DFT results

Formula; Space group; System; Functional; Remark; Result
RuNiAl2; P4/mmm; -; MACE-MPA-0 (machine-learned potential); without LO-TO splitting; highest Γ-point phonon frequency 349 1/cm
Ti2SiGe; C2/m; -1.2% (010) biaxial strain; WC; -; density of states within about 0.2 eV of the Fermi energy 0.501 states/eV per atom
InBP2; P3m1; -; GGA-PBEsol; -; density of states within about 0.4 eV of the Fermi energy 0.107 states/eV per atom
NaLaS2; R-3m; in the NaLuS2 lattice; revPBE; -; directionally averaged hole effective mass (harmonic mean) 0.749 m₀